Task: estimate the r2SCAN+rVV10 result for a surface Mo atom (bonded to O and 10 Mo, and to S of the adsorbate; 1.1 Å below the adsorbate-free surface's top heavy atom) beside reacted EtSH (split into C2H5S (on Mo) and H (on Mo)) on Mo(110), with half a layer of O in threefold hollows (2×1) (coverage 0.89 per nm²) (remark: other products may be lower).
Answer: internuclear distance of the molybdenum-oxygen bond 2.08 angstrom, Mo-Mo bond length (min) 2.65 angstrom, largest bond length d(Mo–Mo) 3.18 angstrom and Mo–S bond length to the adsorbate 2.38 angstrom